Simulation summary

With r2SCAN, we obtain for Ag₂HgGeS₄ (No. 7) a bulk modulus of 57 GPa.
With r2SCAN+rVV10, we obtain for LiBaP (No. 187) a bulk modulus of 42 GPa.
With r2SCAN, we obtain for SrP₃ (No. 12) a bulk modulus of 51 GPa.
With r2SCAN, we obtain for Sr₇Sn₃N₂ (No. 65) a bulk modulus of 41 GPa.
With r2SCAN, we obtain for Mg2NiCuGa4 (Amm2) a bulk modulus of 91 GPa.
Calculations on LaInO (No. 129) with r2SCAN yield a bulk modulus of 57 GPa.
With r2SCAN, we obtain for BaPdO₃ (No. 186) a bulk modulus of 70 GPa.
Calculations on YMgBi₂ (No. 129) with r2SCAN+rVV10 yield a bulk modulus of 53 GPa.
Calculations on Ba₄TeSe₂S (No. 74) with r2SCAN+rVV10 yield a bulk modulus of 39 GPa.
With r2SCAN, we obtain for Mg2Ag (Fd-3m) a bulk modulus of 58 GPa.
Calculations on LaNiCu2Ga (Imm2) with r2SCAN yield a bulk modulus of 98 GPa.
Calculations on Ta₃VMoSe₁₀ (No. 160) with r2SCAN+rVV10 yield a bulk modulus of 46 GPa.
With r2SCAN, we obtain for BaZnAs₂O₇ (No. 14) a bulk modulus of 59 GPa.
With r2SCAN+rVV10, we obtain for AgAuSe₄ (No. 11) a bulk modulus of 38 GPa.
Calculations on Ti6FePd (C2/m) with r2SCAN yield a bulk modulus of 133 GPa.
Calculations on Ru₂RhAl₃ (No. 123) with r2SCAN yield a bulk modulus of 220 GPa.
With r2SCAN+U, we obtain for cobaltous carbonate (CoCO₃) (No. 62) a bulk modulus of 127 GPa. As measured, CoCO3 (R-3c) has a bulk modulus of 125 GPa.
With r2SCAN, we obtain for Y₂MgSn₂ (No. 127) a bulk modulus of 66 GPa.
With r2SCAN, we obtain for CaNi2Ga5 (Immm) a bulk modulus of 87 GPa.
With r2SCAN, we obtain for CaRhSi₃ (No. 107) a bulk modulus of 111 GPa.
Calculations on KBe₂B₃O₇ (No. 15) with r2SCAN yield a bulk modulus of 60 GPa.
With r2SCAN, we obtain for Sr5Pd2In (I4/mcm) a bulk modulus of 30 GPa.
With r2SCAN, we obtain for Ag2AlF5 (Immm) a bulk modulus of 75 GPa.
With r2SCAN+rVV10, we obtain for C7H7NO5U (P-1) a bulk modulus of 19 GPa.